[optB88-vdW//rev-vdW-DF2] surface reaction SiHBr_ads → SiH_ads + Br_ads on tetragonal MoSi2(110) terminated by both Mo and Si atoms (remark: the same calculation in rev-vdW-DF2 missed its lab check): activation barrier from the adsorbed reactant = 0.14 eV
[r2SCAN+rVV10//rev-vdW-DF2] loss of one H atom from adsorbed BH2F to the Mo(321) surface, leaving BHF* and H* (remark: the same calculation in rev-vdW-DF2 missed its lab check): activation barrier from the adsorbed reactant = 0.01 eV, energy of the transition state relative to the gas-phase reactant = -2.22 eV